r2SCAN predicts that a Ga atom (bonded to 4 O at 1.82 to 1.87 Å) in a-InGaZnO4 at a low density of 5.24 g/cm³ (pristine structure from quench run 1) (remark: such values missed their lab check; a learned potential made the glass) has a quadrupole coupling C_Q of ⁷¹Ga of 12.7 MHz and a field-gradient asymmetry η of 0.79.